Calculated properties

Task: estimate the r2SCAN meta-GGA result for the (112) surface of LaMg8Al4 in I4/mmm.
Answer: surface energy per unit area 0.88 J/m2

Task: estimate the r2SCAN meta-GGA result for a (111)-oriented surface of Sr$_{3}$N$_{2}$ in Ia$\bar{3}$.
Answer: ionisation energy 2.02 eV

Q: What does HSEsol give for Cs$_{16}$AgCu$_{15}$Se$_{16}$ in C2/m?
A: The calculated E$_{g}$^SOC is 2.39 eV, the crystallographic density D$_{x}$ is 4.73 g/cm^3 and the signed distance to the hull of all other phases (positive above) is 30 meV atom⁻¹.

Task: estimate the the study of adsorption in HSE06+D4 (starting from r²SCAN's structures) result for a (110)-oriented surface of chalcopyrite MgSiP$_{2}$.
Answer: HSE06-D4 adsorption energy of CO -0.62 eV

Q: What does r²SCAN+U give for CuNbO$_{3}$ in C2/m?
A: The rigidity modulus is 25 GPa and the E-modulus is 65 GPa.

Task: estimate the HSE06 hybrid DFT result for ReP3 in Pnma.
Answer: calculated bandgap 0.55 eV

Task: estimate the GGA-PBEsol result for Sc$_{4}$TiN$_{5}$ in Immm.
Answer: weighted surface energy of the Wulff shape 1.352 J/m2, degree of flatness of the equilibrium particle shape 1.01, equilibrium crystal shape (ECS) elongation 1, degree of sphericity of the equilibrium crystal habit 0.81 and 5 nm particle formation energy -1.913 eV/atom

Q: What does QSGW give for Zn$_{2}$GeS$_{4}$ in I$\bar{4}$2m?
A: The calculated bandgap is 4.54 eV.